We ran LDA on Li$_{2}$HfVO$_{4}$ in #123 (remark: doubtful: it includes the strain energy of another functional's geometry) and found that its ΔE$_{f}$ is -2.88 eV atom⁻¹.

We ran PBEsol+D3(BJ) on Cd$_{6}$S$_{4}$SeTe in #156 (remark: doubtful: it includes the strain energy of another functional's geometry) and found that its ΔE$_{f}$ is -0.53 eV atom⁻¹.

We ran LDA on MgGeSi$_{2}$N$_{4}$ in #82 (remark: doubtful: it includes the strain energy of another functional's geometry) and found that its ΔE$_{f}$ is -0.94 eV atom⁻¹.

We ran LDA on Si$_{4}$CSn$_{3}$ in #6 (remark: doubtful: it includes the strain energy of another functional's geometry) and found that its ΔE$_{f}$ is 0.33 eV atom⁻¹.